Computed values

Q: What does PET-MAD (a learned potential) give for Si hopping along Si¹⁺-O-Ge(for Si⁴⁺) at a Si(110)/SiO2 interface, model A (across 28: Si-O-Si 150°) at -0.1% strain?
A: The energy of formation relative to the atom in the silicon crystal is 2.44 eV and the total-energy change for the migration step is -0.878 eV.

Q: What does PET-MAD (a learned potential) give for phosphorus diffusion via O-Si⁴⁺-O around site 129 in amorphous SiO2 model A (Si-O-Si bond angles of 156° and 124°)?
A: The energy of formation relative to the atom in the silicon crystal is 4.25 eV and the total-energy change for the migration step is -0.270 eV.

Task: estimate the PET-MAD (a learned potential) result for Si migration along the Si⁰-Si³⁺-O path at the Si(110)/SiO2 interface under -5.0% strain (model C, entry 50, Si-Si bond length 2.36 Å, Si-O-Si bond angle 141°).
Answer: energy of formation relative to the atom in the silicon crystal 3.91 eV and energy barrier for the hop 1.12 eV

Q: What does PET-MAD (a learned potential) give for Al migrating at the Si(110)–SiO2 boundary (path Si⁰→Si³⁺→O, model A, entry #63, r(Si–Si) = 2.42 Å, θ(Si–O–Si) = 150°)?
A: The energy of formation relative to the atom in the silicon crystal is 1.76 eV and the energy barrier for the hop is 2.01 eV.

Q: What does HSE06 give for S migration along Si²⁺-O-Si⁴⁺ at the Si(001)/SiO2 interface (model A, across site 15, Si-O-Si angle 142°)?
A: The energy of formation relative to the atom in the silicon crystal is 1.13 eV, the total-energy change for the migration step is 0.404 eV and the energy barrier for the hop is 0.864 eV.

Task: estimate the PET-MAD (a learned potential) result for O hopping along Ge(for Si³⁺)-CH2(for O)-Ge(for Si⁴⁺) at a Si(001)/SiO2 interface, model A (across 1: Si-O-Si 118°).
Answer: energy of formation relative to the atom in the silicon crystal 1.61 eV and energy barrier for the hop 1.86 eV

Task: estimate the r²SCAN (CP2K, relaxed) result for O hopping along Si⁰-Si¹⁺-O at a Si(111)/SiO2 interface, model E (entry 21: Si-Si 2.38 Å, Si-O-Si 127°) at -1.5% strain.
Answer: energy of formation relative to the atom in the silicon crystal -0.852 eV and energy barrier for the hop 5.16 eV

Task: estimate the PET-MAD (a learned potential) result for Pb hopping along Si⁰-Ge(for Si³⁺)-O at a Si(110)/SiO2 interface, model A (entry 1: Si-Si 2.33 Å, Si-O-Si 125°).
Answer: energy of formation relative to the atom in the silicon crystal 2.56 eV and total-energy change for the migration step -1.79 eV

Task: estimate the HSE06 (CP2K, on a learned potential's structure) result for the C jump along S–Si⁴⁺–O (S on the O site) in Si(110)/SiO2 interface model A strained by -0.1% (around 7, Si–O–Si bond angles of 128° and 145°).
Answer: energy of formation relative to the atom in the silicon crystal 3.59 eV and total-energy change for the migration step 1.60 eV

Q: What does HSE06 (VASP, on relaxed structures) give for Ga hopping along Si²⁺-O-Si³⁺ at a Si(001)/SiO2 interface, model B (across 19: Si-O-Si 148°) at -1.2% strain?
A: The energy of formation relative to the atom in the silicon crystal is 2.68 eV and the total-energy change for the migration step is 2.28 eV.

Q: What does r²SCAN (VASP, relaxed, arrangements: 3) give for Si hopping along O-Ge(for Si⁴⁺)-NH(for O) at a Si(110)/SiO2 interface, model D (around 28: Si-O-Si 158° and 135°) at +3.8% strain?
A: The energy of formation relative to the atom in the silicon crystal is 2.49 eV and the total-energy change for the migration step is -0.857 eV.

Task: estimate the PET-MAD (a learned potential) result for Ge diffusion along Si¹⁺–O–Si⁴⁺ at the Si(110)/SiO2 interface (model D, crossing 11, Si–O–Si angle 130°).
Answer: energy of formation relative to the atom in the silicon crystal 3.32 eV and energy barrier for the hop 0.961 eV